Simulation summary

## Sn3KTe4 [Cmmm], (010) facet, another cut of the same face
DFT (PBEsol) results
surface energy: 0.24 J/m²

## Cu2C3Se3 [P-1], (111) facet
DFT (r2SCAN) results
surface energy: 0.17 J/m²

## ReNb [Cmmm], (110) facet
DFT (r2SCAN) results
surface energy: 3.15 J/m²

## Cd4Te3S [Pmm2], (001) facet
r2SCAN+rVV10 results
surface energy: 0.49 J/m²

## ZnNaPO4 [P2_1/c], (10-2) facet
r2SCAN+rVV10 results
surface energy: 0.62 J/m²

## Lu2Pd2Sn [P4/mbm], (201) surface
DFT (r2SCAN) results
surface energy: 1.17 J/m²

## AlHfRh2 [I4/mmm], (100) facet
DFT (r2SCAN) results
surface energy: 2.15 J/m²

## CdSr4O5 [R-3m], (10-17) facet
DFT (r2SCAN) results
surface energy: 0.77 J/m²

## Ti5Si3C [P6_3/mcm], (21-30) facet
DFT (PBEsol) results
surface energy: 2.45 J/m²

## In2AgLiTe4 [I-4], (100) facet
r2SCAN+rVV10 results
surface energy: 0.50 J/m²

## SnScO [P4/nmm], (102) facet
DFT (r2SCAN) results
surface energy: 0.70 J/m²

## Ga3Co2 [P-3m1], (01-11) facet
DFT (r2SCAN) results
surface energy: 1.41 J/m²

## Au2Mg [I4/mmm], (112) facet
DFT (r2SCAN) results
surface energy: 0.95 J/m²

## AlPt2CaSi [P4/nmm], (104) facet
DFT (r2SCAN) results
surface energy: 1.22 J/m²

## Zr6AlN3 [P2_1/m], (20-1) facet
DFT (r2SCAN) results
surface energy: 1.50 J/m²

## Ga2SiSe [I-42d], (211) facet
r2SCAN+rVV10 results
surface energy: 0.89 J/m²

## W2BaO6 [Cmcm], (111) facet
DFT (r2SCAN) results
surface energy: 1.04 J/m²

## rutile TiO2 [P42/mnm], (100) surface
DFT (r2SCAN) results
surface energy: 0.92 J/m²
expt.: TiO2 (rutile, P42/mnm): mean surface energy = 2.2 J/m² (surface enthalpy)

## NdScSi [I4/mmm], (001) surface
DFT (r2SCAN) results
surface energy: 0.77 J/m²

## WSr3O6 [Cc], (13-1) facet
DFT (r2SCAN) results
remark: perhaps lowered by a distortion
surface energy: 0.98 J/m²

## δ-Cr, (210) facet, spin polarisation off
DFT (r2SCAN) results
surface energy: 3.70 J/m²
expt.: Cr (bcc, Im-3m): mean surface energy = 2.2 J/m²

## In3AsSe3 [Cm], (001) facet
r2SCAN+rVV10 results
remark: may be polar
surface energy: 0.62 J/m²

## Ta3SiC [Cmcm], (131) surface
DFT (r2SCAN) results
surface energy: 2.46 J/m²

## BiYO3 [R3c], (11-20) facet
DFT (r2SCAN) results
remark: perhaps lowered by a distortion
surface energy: 0.88 J/m²